Simulation summary

Rh3IrW4 in Fmm2 was studied in PET-OMat-S (machine-learned potential), where its lowest zone-centre optic mode frequency (negative when imaginary) equals 86.73 cm⁻¹. GaIn4PSb4 in Imm2 was studied in SevenNet-0 (machine-learned potential), where its lowest zone-centre optic mode frequency (negative when imaginary) equals 31.29 cm⁻¹. SnNbHf2S8 in P2/m was studied in rVV10, where its lowest zone-centre optic mode frequency (negative when imaginary) equals 37.20 cm⁻¹. Within DFT-LDA, AgAuSnO2 in C2/c (remark: doubtful: it relaxed to a cell whose proportions differ from the given one's by over 8%) is found to have a lowest zone-centre optic mode frequency (negative when imaginary) of 23.78 cm⁻¹. InHf4C2As in P-6m2 was studied in MACE-MPA-0 (machine-learned potential), where its lowest zone-centre optic mode frequency (negative when imaginary) equals 55.77 cm⁻¹. C4Br4S3 in P-1 (lattice fixed to that of C4Cl4S3) was studied in rVV10, where its lowest zone-centre optic mode frequency (negative when imaginary) equals 37.30 cm⁻¹. MoTa4HfSi4 in P4/m was studied in MACE-MPA-0 (machine-learned potential), where its lowest zone-centre optic mode frequency (negative when imaginary) equals 89.62 cm⁻¹. Within PET-OMat-S (machine-learned potential), CoRu in Pmma is found to have a lowest zone-centre optic mode frequency (negative when imaginary) of 140.2 cm⁻¹. Within PET-OMat-S (machine-learned potential), W5TaNi2 in P-4m2 is found to have a lowest zone-centre optic mode frequency (negative when imaginary) of 75.92 cm⁻¹. Within EAM (force field), Al2Cu3Pt2 in R3m (remark: doubtful: it relaxed to a cell whose proportions differ from the given one's by over 8%) is found to have a lowest zone-centre optic mode frequency (negative when imaginary) of 35.37 cm⁻¹. Al4CoCu2 in P4/mmm was studied in HSE, where its lowest zone-centre optic mode frequency (negative when imaginary) equals 139.9 cm⁻¹. hcp Cd in P63/mmc was studied in PET-OMAD-S (machine-learned potential), where its lowest zone-centre optic mode frequency (negative when imaginary) equals 31.80 cm⁻¹. Within PET-OMat-S (machine-learned potential), AlGaNSb in Pmc2_1 is found to have a lowest zone-centre optic mode frequency (negative when imaginary) of 66.65 cm⁻¹. Within SOGGA, PdLaAs in P-6m2 is found to have a lowest zone-centre optic mode frequency (negative when imaginary) of 34.73 cm⁻¹. Within EAM (force field), Fe4Pt3Pd in C2/m is found to have a lowest zone-centre optic mode frequency (negative when imaginary) of 71.67 cm⁻¹. Within rev-vdW-DF2, CO2 in P42/mnm (at 2 GPa) (remark: doubtful: the result may have an error that comes from the set-up or the analysis) is found to have a lowest zone-centre optic mode frequency (negative when imaginary) of 142.0 cm⁻¹. Within HSE06+D3(BJ), C23H11F5Se2S2 in P-1 is found to have a lowest zone-centre optic mode frequency (negative when imaginary) of 32.26 cm⁻¹. Hg4MgSe4Te in Imm2 was studied in PET-OMat-S+D3(BJ) (machine-learned potential), where its lowest zone-centre optic mode frequency (negative when imaginary) equals 16.01 cm⁻¹. Within MACE-MPA-0 (machine-learned potential), Hg2CdTe3 in P-3m1 is found to have a lowest zone-centre optic mode frequency (negative when imaginary) of -39.41 cm⁻¹.